r2SCAN ΔSCF on r2SCAN+rVV10 geometries run on hydroxylated monoclinic ZrO2(-111), with 4.5 bridging OH per nm², surface Zr atom (bonded to 6 O, and to Cl of the adsorbate; 1.6 Å below the adsorbate-free surface's top heavy atom; one of 2 alike) beside reacted SiHCl3 (split into Cl2HSi (on O and Zr) and Cl (on Zr)), coverage 0.75 per nm² (remark: its lab check passed, but had no case like this; its calibration, in a metal, may not carry over; other products may be lower; less sure for a transition metal in a compound) finished: Zr 3d5/2 BE (vs. E_vac of the adsorbate-free surface, one-point calibration to experiment) = 186.26 eV